Computed values

The initial uptake of (1-ethyl-1,4-cyclohexadiene)(ethylbenzene)ruthenium with no inhibitor on bare Ru(0001) surface relative to the AlN(0001) surface with NH2 on three quarters of its outermost Al atoms and NH3 on the remainder (precursor at 10 Pa) was studied in transition-state theory on optB88-vdW//r2SCAN+rVV10 (no better than guessing on published processes) (remark: r2SCAN+rVV10 missed its lab check on sticking probabilities; first steps on ideal surfaces, not a film's selectivity; this approach missed its lab check on selectivity; uptake on AlN is rough; uptake on Ru(0001) may be too high), where its log10 of the uptake selectivity for Ru(0001) over AlN (ratio of rates) at 150 °C equals 20.7, its log10 of the uptake selectivity for Ru(0001) over AlN (ratio of rates) at 250 °C equals 18.2 and its log10 of the uptake selectivity for Ru(0001) over AlN (ratio of rates) at 350 °C equals 16.5.